* amorphous SiO2 with 4.1×10¹⁴ OH/cm², MoCl5 adsorbed on a full inhibitor layer of (3-aminopropyl)triethoxysilane (bound by APTES + H* → SiC7H18NO2* + C2H6O; 1.4 per nm²), less one molecule per cell,, 1.45 nm² slab cell, gas phase at 10 Pa: transition-state theory on rev-vdW-DF2//r²SCAN+rVV10 (remark: not checked against measurements; one patch of a glass that a learned potential made; the slab has a lower form; with estimated vibrations) log10 of the equilibrium fractional coverage by the intact molecule, ignoring reactions (400 °C) -4.4
* bare W(110), bis(cyclopentadienyl)dihydridomolybdenum adsorbed on a full inhibitor layer of aniline (bound by aniline → C6H6N* + ½ H2; 2.0 per nm²), less one molecule per cell,, 1.48 nm² cell, gas at 10 Pa: transition-state theory on r²SCAN+rVV10 (remark: not checked against measurements; with estimated vibrations) log10 of the equilibrium fractional coverage by the intact molecule, ignoring reactions (250 °C) 0.0
* pristine Ru(0001), tetrakis(ethylmethylamido)hafnium adsorbed on a full inhibitor layer of aniline (bound by aniline → C6H6N* + ½ H2; 1.9 per nm²), 1.57 nm² slab cell, gas phase at 10 Pa: transition-state theory on optB88-vdW//r²SCAN+rVV10 (remark: not checked against measurements; with estimated vibrations) log10 of the equilibrium fractional coverage by the intact molecule, ignoring reactions (250 °C) -4.3